Simulation summary

[r²SCAN+rVV10] Si(110), with one H on each top Si atom, after adsorbing 1.6 HF per nm², 1.25 nm² cell (remark: a rebuilt layer, which a real surface needn't reach; from a provisional projection): mean H-Si ICOHP (added H bonded to 1 Si) = -6.18 eV, mean H-Si bond order ICOBI (added H bonded to 1 Si) = 0.93